the gas-phase dissociative electron attachment e⁻ + Zr(OH) → Zr + OH⁻ / CCSD(T)//ωB97X-D3(BJ) (remark: not checked against measurements; an atom's spin-orbit lowering may be too small) / thermochemical threshold at 0 K: 3.52 eV
gas-phase ion-pair formation e⁻ + OsCp → Os⁺ + Cp⁻ + e⁻ / PBE0-D3(BJ)//ωB97X-D3(BJ) (remark: not checked against measurements; a structure keeps a stray imaginary mode) / thermochemical threshold at 0 K: 9.93 eV
the gas-phase dissociative ionization e⁻ + CoCl2(C2H4) → CoCl2⁺ + C2H4 + 2 e⁻ / r²SCAN-D4//ωB97X-D3(BJ) (remark: not checked against measurements) / thermochemical threshold at 0 K: 10.62 eV
gas-phase dissociative electron attachment e⁻ + SiBr(NMe2) → Si(NMe2) + Br⁻ / CCSD(T)//ωB97X-D3(BJ) (remark: not checked against measurements) / thermochemical threshold at 0 K: 0.50 eV
dissociative electron capture by Sb(OH) to form Sb + OH⁻ in the gas phase / r²SCAN-D4//ωB97X-D3(BJ) (remark: not checked against measurements) / thermochemical threshold at 0 K: 1.43 eV
gas-phase dissociative electron attachment e⁻ + MoO2Cl2(OMe2) → MoOCl2(OMe2)⁻ (as loosely held pieces) + O / B2GP-PLYP-D3(BJ)//ωB97X-D3(BJ) (remark: not checked against measurements) / thermochemical threshold at 0 K: 4.66 eV
electron-impact ion-pair formation from gas-phase NiHF giving NiH⁺ and F⁻ / r²SCAN-D4//ωB97X-D3(BJ) (remark: not checked against measurements) / thermochemical threshold at 0 K: 9.80 eV
gas-phase dissociative ionization e⁻ + TaF4(SMe) → TaF3(SMe)⁺ + F + 2 e⁻ / ωB97M-V//ωB97X-D3(BJ) (remark: not checked against measurements) / thermochemical threshold at 0 K: 12.92 eV
the gas-phase dissociative ionization e⁻ + Fe(C4H6)(CO)2 → Fe(CO)2⁺ + 1,3-C4H6 + 2 e⁻, ligand: butadiene / B2GP-PLYP-D3(BJ)//ωB97X-D3(BJ) (remark: not checked against measurements; a ground state's spin is unsure; spin-contaminated) / thermochemical threshold at 0 K: 8.32 eV
electron-impact dissociative attachment of AlCl2(NiPr2) gas forming AlCl(NiPr2) and Cl⁻ / B2GP-PLYP-D3(BJ)//ωB97X-D3(BJ) (remark: not checked against measurements) / thermochemical threshold at 0 K: 1.54 eV
SiHCl2SiCl2 + Cl⁺ + 2e⁻ channel in the electron ionization of gas-phase Si2HCl5, parent molecule: pentachlorodisilane / r²SCAN-D4//ωB97X-D3(BJ) (remark: not checked against measurements) / thermochemical threshold at 0 K: 17.50 eV
gas-phase dissociative electron attachment e⁻ + SbH2(SiMe3) → SbH(SiMe3) + H⁻ / PBE0-D3(BJ)//ωB97X-D3(BJ) (remark: not checked against measurements) / thermochemical threshold at 0 K: 2.12 eV
electron-impact ion-pair formation from gas-phase NbCl4 giving NbCl3⁺ and Cl⁻ / PBE0-D3(BJ)//ωB97X-D3(BJ) (remark: not checked against measurements) / thermochemical threshold at 0 K: 8.61 eV
the gas-phase ion-pair formation e⁻ + SiCl(NH2)3 → Si(NH2)3⁺ + Cl⁻ + e⁻ / PBE0-D3(BJ)//ωB97X-D3(BJ) (remark: not checked against measurements) / thermochemical threshold at 0 K: 6.90 eV
electron-impact ion-pair formation from gas-phase ZrOF2 giving ZrOF⁺ and F⁻ / PBE0-D3(BJ)//ωB97X-D3(BJ) (remark: not checked against measurements) / thermochemical threshold at 0 K: 10.34 eV
SiFI2⁺ formation from gas-phase SiHFI2 (e⁻ + SiHFI2 → SiFI2⁺ + H + 2e⁻) / CCSD(T)//ωB97X-D3(BJ) (remark: not checked against measurements) / thermochemical threshold at 0 K: 11.26 eV
gas-phase dissociative ionization e⁻ + InMe(NMe2) → In(NMe2) + CH3⁺ + 2 e⁻ / CCSD(T)//ωB97X-D3(BJ) (remark: not checked against measurements) / thermochemical threshold at 0 K: 10.56 eV
the gas-phase dissociative electron attachment e⁻ + TeO(OH)2 → Te(OH)2⁻ + O / CCSD(T)//ωB97X-D3(BJ) (remark: not checked against measurements) / thermochemical threshold at 0 K: 3.26 eV
gas-phase dissociative ionization e⁻ + Si(OH)2(OEt) → Si(OH)2⁺ + OEt + 2 e⁻ / CCSD(T)//ωB97X-D3(BJ) (remark: not checked against measurements; a structure keeps a stray imaginary mode) / thermochemical threshold at 0 K: 12.00 eV
the gas-phase dissociative ionization e⁻ + SnH2(NCMe) → SnH2 + MeCN⁺ + 2 e⁻, NCMe: acetonitrile / ωB97M-V//ωB97X-D3(BJ) (remark: not checked against measurements) / thermochemical threshold at 0 K: 12.45 eV
gas-phase ion-pair formation e⁻ + InMeEt → InMe⁺ + C2H5⁻ + e⁻ / B2GP-PLYP-D3(BJ)//ωB97X-D3(BJ) (remark: not checked against measurements) / thermochemical threshold at 0 K: 8.48 eV
the gas-phase dissociative electron attachment e⁻ + BMe2(OEt) → BMe2 + OEt⁻ / r²SCAN-D4//ωB97X-D3(BJ) (remark: not checked against measurements) / thermochemical threshold at 0 K: 3.95 eV
gas-phase dissociative ionization e⁻ + IrCp(CO)(SMe2) → IrCp(SMe2) + CO⁺ + 2 e⁻ / B2GP-PLYP-D3(BJ)//ωB97X-D3(BJ) (remark: not checked against measurements; a ground state's spin is unsure) / thermochemical threshold at 0 K: 17.15 eV
gas-phase dissociative electron attachment e⁻ + NiCpF → NiCp⁻ + F / PBE0-D3(BJ)//ωB97X-D3(BJ) (remark: not checked against measurements; a ground state's spin is unsure) / thermochemical threshold at 0 K: 4.41 eV
gas-phase dissociative electron attachment e⁻ + Zn(OH)(iPr-amd) → Zn(iPr-amd)⁻ + OH, iPr-amd: N,N'-diisopropylacetamidinato / ωB97M-V//ωB97X-D3(BJ) (remark: not checked against measurements) / thermochemical threshold at 0 K: 3.28 eV
gas-phase ion-pair formation e⁻ + SiI(NMe2)3 → Si(NMe2)3⁺ + I⁻ + e⁻ / ωB97M-V//ωB97X-D3(BJ) (remark: not checked against measurements) / thermochemical threshold at 0 K: 5.46 eV
the gas-phase dissociative ionization e⁻ + BiBr3 → BiBr2⁺ + Br + 2 e⁻ / ωB97M-V//ωB97X-D3(BJ) (remark: not checked against measurements) / thermochemical threshold at 0 K: 10.58 eV
gas-phase dissociative ionization e⁻ + HfI(NMe2)2 → Hf(NMe2)2⁺ + I + 2 e⁻ / r²SCAN-D4//ωB97X-D3(BJ) (remark: not checked against measurements) / thermochemical threshold at 0 K: 9.56 eV
the gas-phase dissociative electron attachment e⁻ + BOBr → BO⁻ + Br / PBE0-D3(BJ)//ωB97X-D3(BJ) (remark: not checked against measurements) / thermochemical threshold at 0 K: 2.00 eV
gas-phase formation of the bare Sc⁺ ion via e⁻ + Sc(SH) → Sc⁺ + SH + 2e⁻ / ωB97M-V//ωB97X-D3(BJ) (remark: not checked against measurements; a ground state's spin is unsure; spin-contaminated) / thermochemical threshold at 0 K: 9.67 eV
gas-phase ion-pair formation e⁻ + InH(NMe2) → In(NMe2)⁺ + H⁻ + e⁻ / ωB97M-V//ωB97X-D3(BJ) (remark: not checked against measurements) / thermochemical threshold at 0 K: 7.20 eV
the gas-phase dissociative ionization e⁻ + SnH2Et → SnHEt + H⁺ + 2 e⁻ / r²SCAN-D4//ωB97X-D3(BJ) (remark: not checked against measurements) / thermochemical threshold at 0 K: 15.74 eV